When SnO2 (P42/mnm) with Ta on 4.17% of the Sn sites (1.1×10²¹ cm⁻³) (periodic array of neutral dopants, at the undoped r2SCAN lattice, no spin-orbit coupling) is calculated with r2SCAN (remark: the same calculation in HSE06 missed its lab check), the theoretical Δ(E_C − E_V) of the pristine host with the same density n of jellium-compensated electrons is -0.007 eV, the absorption-edge upshift ΔE (undoped host + jellium, same electron concentration n) is 1.483 eV, the m*_opt (undoped host + jellium, same electron concentration) is 0.405 m_e and the unscreened Drude plasma energy with the dopants replaced by jellium at the same free-electron density is 1.98 eV.
We ran r2SCAN on InAs (F-43m) at a substitutional Si doping level of 5.6×10²⁰ cm⁻³ (In-site dopant fraction x = 3.12%) (periodically arranged neutral impurities, cell dimensions from r2SCAN+rVV10 for the undoped crystal, no spin-orbit interaction) (remark: the same calculation in HSE06 missed its lab check) and found that its theoretical Δ(E_C − E_V) of the pristine host with the same density n of jellium-compensated electrons is -0.008 eV.
We ran LAK on r²SCAN geometries on R3m-phase InGaZnO4 doped on the Ga site at Ge/(Ge + Ga) = 11.1 at.% (1.4×10²¹ Ge atoms/cm³) (gallium and zinc occupying different crystal layers, neutral dopant superlattice, r2SCAN cell parameters of the undoped host, SOC excluded) (remark: the same calculation in HSE06 missed its lab check) and found that its theoretical Δ(E_C − E_V) of the pristine host with the same density n of jellium-compensated electrons is 0.017 eV, its absorption-edge upshift ΔE (undoped host + jellium, same electron concentration n) is 1.343 eV, its m*_opt (undoped host + jellium, same electron concentration) is 0.465 m_e and its unscreened Drude plasma energy with the dopants replaced by jellium at the same free-electron density is 2.01 eV.
When 2H-WS2 (P63/mmc) containing 2.3×10²¹ cm⁻³ substitutional Ta_W defects (12.5% of W sites) (non-SOC calculation, bulk layered phase, ordered array of charge-neutral dopants, undoped lattice constants from r2SCAN+rVV10) is calculated with LAK on r²SCAN+rVV10 geometries (remark: the same calculation in HSE06 missed its lab check), the theoretical change in E_g on adding as many holes to the undoped host in jellium is 0.006 eV, the optical mass of the pristine host at the same hole density with compensating jellium is 0.857 m_e and the unscreened plasma energy E_p of the host crystal with the same hole density compensated by jellium instead of dopant ions is 1.92 eV.
We ran TASK on r²SCAN geometries on tantalum-doped SnO2 (P42/mnm) with [Ta_Sn] = 8.6×10²⁰ cm⁻³ (3.12% of that sublattice) (neutral dopants arranged periodically, fixed undoped r2SCAN cell, without spin-orbit interaction) (remark: the same calculation in HSE06 missed its lab check) and found that its theoretical Δ(E_C − E_V) of the pristine host with the same density n of jellium-compensated electrons is -0.013 eV, its absorption-edge upshift ΔE (undoped host + jellium, same electron concentration n) is 1.193 eV, its m*_opt (undoped host + jellium, same electron concentration) is 0.387 m_e and its unscreened Drude plasma energy with the dopants replaced by jellium at the same free-electron density is 1.75 eV.
When SnO2 (P42/mnm) heavily doped with Cl to 1.7×10²¹ cm⁻³ (3.12% substitution of O) (host at its undoped r2SCAN lattice constants, regularly spaced neutral dopants with local mm2 symmetry, without spin-orbit effects) is calculated with HSE06 on r²SCAN geometries (remark: this method missed its lab check; another form is close in energy, and other methods may prefer it), the theoretical Δ(E_C − E_V) of the pristine host with the same density n of jellium-compensated electrons is -0.156 eV, the absorption-edge upshift ΔE (undoped host + jellium, same electron concentration n) is 1.752 eV, the m*_opt (undoped host + jellium, same electron concentration) is 0.418 m_e and the unscreened Drude plasma energy with the dopants replaced by jellium at the same free-electron density is 2.38 eV.
When R3m-phase InGaZnO4 doped on the In site at Si/(Si + In) = 25 at.% (3.1×10²¹ Si atoms/cm³) (gallium and zinc occupying different crystal layers, neutral dopant superlattice, r2SCAN cell parameters of the undoped host, SOC excluded) is calculated with TASK on r²SCAN geometries (remark: the same calculation in HSE06 missed its lab check), the theoretical Δ(E_C − E_V) of the pristine host with the same density n of jellium-compensated electrons is -0.074 eV, the absorption-edge upshift ΔE (undoped host + jellium, same electron concentration n) is 1.866 eV, the m*_opt (undoped host + jellium, same electron concentration) is 0.649 m_e and the unscreened Drude plasma energy with the dopants replaced by jellium at the same free-electron density is 2.55 eV.
We ran TASK on r²SCAN geometries on diamond-cubic Ge (Fd-3m) with 3.12% of its atoms replaced by Tl (1.4×10²¹ cm⁻³) (periodic array of neutral dopants, at the undoped r2SCAN lattice, no spin-orbit coupling, conduction band edge taken at L) (remark: the same calculation in HSE06 missed its lab check; the band edge that is followed isn't the host's outermost in this method) and found that its theoretical change in E_g on adding as many holes to the undoped host in jellium is 0.017 eV.
When InP (F-43m) with Si on 1.56% of the In sites (3.1×10²⁰ cm⁻³) (periodic array of neutral dopants, at the undoped r2SCAN+rVV10 lattice, no spin-orbit coupling) is calculated with r2SCAN (remark: the same calculation in HSE06 missed its lab check), the theoretical Δ(E_C − E_V) of the pristine host with the same density n of jellium-compensated electrons is -0.005 eV.
We ran r2SCAN on R3m-phase InGaZnO4 doped on the Zn site at Y/(Y + Zn) = 25 at.% (3.1×10²¹ Y atoms/cm³) (gallium and zinc occupying different crystal layers, neutral dopant superlattice, r2SCAN cell parameters of the undoped host, SOC excluded) (remark: the same calculation in HSE06 missed its lab check) and found that its theoretical Δ(E_C − E_V) of the pristine host with the same density n of jellium-compensated electrons is -0.003 eV, its absorption-edge upshift ΔE (undoped host + jellium, same electron concentration n) is 1.999 eV, its m*_opt (undoped host + jellium, same electron concentration) is 0.656 m_e and its unscreened Drude plasma energy with the dopants replaced by jellium at the same free-electron density is 2.54 eV.
We ran HSE06 on r²SCAN geometries on R3m-phase InGaZnO4 doped on the O site at F/(F + O) = 6.25 at.% (3.1×10²¹ F atoms/cm³) (crystal with Ga and Zn in separate layers, periodic array of neutral dopants, site beside 1 Ga and 3 Zn, at the undoped r2SCAN lattice, site symmetry 3m, no spin-orbit coupling) (remark: this method missed its lab check; another form is close in energy, and other methods may prefer it) and found that its theoretical Δ(E_C − E_V) of the pristine host with the same density n of jellium-compensated electrons is -0.244 eV, its absorption-edge upshift ΔE (undoped host + jellium, same electron concentration n) is 1.878 eV, its m*_opt (undoped host + jellium, same electron concentration) is 0.610 m_e and its unscreened Drude plasma energy with the dopants replaced by jellium at the same free-electron density is 2.63 eV.
We ran LAK on r²SCAN geometries on crystalline InGaZnO4 (R3m) containing 7.7×10²⁰ cm⁻³ of substitutional Si on 6.25% of the In positions (gallium and zinc occupying different crystal layers, neutral dopant superlattice, r2SCAN cell parameters of the undoped host, SOC excluded) (remark: the same calculation in HSE06 missed its lab check) and found that its theoretical Δ(E_C − E_V) of the pristine host with the same density n of jellium-compensated electrons is 0.010 eV, its absorption-edge upshift ΔE (undoped host + jellium, same electron concentration n) is 0.990 eV, its m*_opt (undoped host + jellium, same electron concentration) is 0.393 m_e and its unscreened Drude plasma energy with the dopants replaced by jellium at the same free-electron density is 1.64 eV.
When B-doped Ge (Fd-3m, 3.4×10²⁰ cm⁻³, 0.781 at.% substitutional B) (periodic charge-neutral doping, pristine r2SCAN lattice constants, SOC not included, using the L-valley conduction band edge) is calculated with TASK on r²SCAN geometries (remark: the same calculation in HSE06 missed its lab check; the band edge that is followed isn't the host's outermost in this method), the theoretical change in E_g on adding as many holes to the undoped host in jellium is 0.004 eV.
We ran HSE06 on r²SCAN geometries on B-substituted ZnO (P63mc, Zn-site dopant fraction 6.25%, dopant concentration 2.6×10²¹ cm⁻³) (periodic array of neutral dopants, at the undoped r2SCAN lattice, no spin-orbit coupling) (remark: this method missed its lab check) and found that its theoretical Δ(E_C − E_V) of the pristine host with the same density n of jellium-compensated electrons is -0.273 eV, its absorption-edge upshift ΔE (undoped host + jellium, same electron concentration n) is 1.819 eV, its m*_opt (undoped host + jellium, same electron concentration) is 0.531 m_e and its unscreened Drude plasma energy with the dopants replaced by jellium at the same free-electron density is 2.62 eV.
We ran TASK on r²SCAN geometries on GaAs (F-43m) at a substitutional Si doping level of 3.4×10²⁰ cm⁻³ (Ga-site dopant fraction x = 1.56%) (neutral dopants arranged periodically, fixed undoped r2SCAN cell, without spin-orbit interaction) (remark: the same calculation in HSE06 missed its lab check) and found that its theoretical Δ(E_C − E_V) of the pristine host with the same density n of jellium-compensated electrons is -0.006 eV.
We ran r2SCAN on B-doped Ge (Fd-3m, 8.1×10²⁰ cm⁻³, 1.85 at.% substitutional B) (periodic charge-neutral doping, pristine r2SCAN lattice constants, SOC not included, using the L-valley conduction band edge) (remark: the same calculation in HSE06 missed its lab check; the band edge that is followed isn't the host's outermost in this method) and found that its theoretical change in E_g on adding as many holes to the undoped host in jellium is 0.009 eV.
We ran r2SCAN on P63mc ZnO containing 2.6×10²¹ cm⁻³ of Nb_Zn substitutional defects (6.25% of Zn sites) (neutral dopants arranged periodically, fixed undoped r2SCAN cell, without spin-orbit interaction) (remark: the same calculation in HSE06 missed its lab check) and found that its theoretical Δ(E_C − E_V) of the pristine host with the same density n of jellium-compensated electrons is -0.057 eV, its absorption-edge upshift ΔE (undoped host + jellium, same electron concentration n) is 1.958 eV, its m*_opt (undoped host + jellium, same electron concentration) is 0.583 m_e and its unscreened Drude plasma energy with the dopants replaced by jellium at the same free-electron density is 2.50 eV.
When 2H-MoTe2 (P63/mmc) containing 1.6×10²¹ cm⁻³ substitutional Ta_Mo defects (12.5% of Mo sites) (non-SOC calculation, bulk layered phase, ordered array of charge-neutral dopants, undoped lattice constants from r2SCAN+rVV10) is calculated with LAK on r²SCAN+rVV10 geometries (remark: the same calculation in HSE06 missed its lab check), the theoretical change in E_g on adding as many holes to the undoped host in jellium is -0.002 eV.
We ran HSE06 on r²SCAN geometries on As-doped Ge (Fd-3m, 6.8×10²⁰ cm⁻³, 1.56 at.% substitutional As) (periodic charge-neutral doping, pristine r2SCAN lattice constants, SOC not included, using the L-valley conduction band edge) (remark: this method missed its lab check; the band edge that is followed isn't the host's outermost in this method) and found that its theoretical Δ(E_C − E_V) of the pristine host with the same density n of jellium-compensated electrons is -0.028 eV.
We ran HSE06 on r²SCAN geometries on P63mc ZnO containing 1.2×10²¹ cm⁻³ of Br_O substitutional defects (2.78% of O sites) (neutral dopants arranged periodically, fixed undoped r2SCAN cell, without spin-orbit interaction) (remark: this method missed its lab check) and found that its theoretical Δ(E_C − E_V) of the pristine host with the same density n of jellium-compensated electrons is -0.136 eV, its absorption-edge upshift ΔE (undoped host + jellium, same electron concentration n) is 1.223 eV, its m*_opt (undoped host + jellium, same electron concentration) is 0.437 m_e and its unscreened Drude plasma energy with the dopants replaced by jellium at the same free-electron density is 1.93 eV.
When diamond-cubic Si (Fd-3m) with 3.12% of its atoms replaced by Tl (1.5×10²¹ cm⁻³) (periodic array of neutral dopants, at the undoped r2SCAN lattice, no spin-orbit coupling) is calculated with LAK on r²SCAN geometries (remark: the same calculation in HSE06 missed its lab check), the theoretical change in E_g on adding as many holes to the undoped host in jellium is 0.032 eV, the optical mass of the pristine host at the same hole density with compensating jellium is 0.411 m_e and the unscreened plasma energy E_p of the host crystal with the same hole density compensated by jellium instead of dopant ions is 2.28 eV.
We ran TASK on r²SCAN geometries on F-43m InAs with [Si_As] = 1.1×10²¹ cm⁻³ (6.25% of As sites) (periodically arranged neutral impurities, cell dimensions from r2SCAN+rVV10 for the undoped crystal, no spin-orbit interaction) (remark: the same calculation in HSE06 missed its lab check) and found that its theoretical change in E_g on adding as many holes to the undoped host in jellium is 0.024 eV, its optical bandgap increase of the undoped host with as many holes in a homogeneous neutralizing background is 0.595 eV, its optical mass of the pristine host at the same hole density with compensating jellium is 0.490 m_e and its unscreened plasma energy E_p of the host crystal with the same hole density compensated by jellium instead of dopant ions is 1.77 eV.
We ran r2SCAN on C2/m β-Ga2O3 with 2.5% Zr substitution on the Ga sublattice (9.5×10²⁰ dopants/cm³) (neutral dopant in a periodic supercell, site coordinated by 6 O, undoped r2SCAN lattice parameters, without SOC) (remark: the same calculation in HSE06 missed its lab check) and found that its theoretical Δ(E_C − E_V) of the pristine host with the same density n of jellium-compensated electrons is -0.012 eV, its absorption-edge upshift ΔE (undoped host + jellium, same electron concentration n) is 1.039 eV, its m*_opt (undoped host + jellium, same electron concentration) is 0.425 m_e and its unscreened Drude plasma energy with the dopants replaced by jellium at the same free-electron density is 1.76 eV.
When SnO2 (P42/mnm) with Sb on 6.25% of the Sn sites (1.7×10²¹ cm⁻³) (periodic array of neutral dopants, at the undoped r2SCAN lattice, no spin-orbit coupling) is calculated with LAK on r²SCAN geometries (remark: the same calculation in HSE06 missed its lab check), the theoretical Δ(E_C − E_V) of the pristine host with the same density n of jellium-compensated electrons is -0.004 eV, the absorption-edge upshift ΔE (undoped host + jellium, same electron concentration n) is 1.777 eV, the m*_opt (undoped host + jellium, same electron concentration) is 0.453 m_e and the unscreened Drude plasma energy with the dopants replaced by jellium at the same free-electron density is 2.29 eV.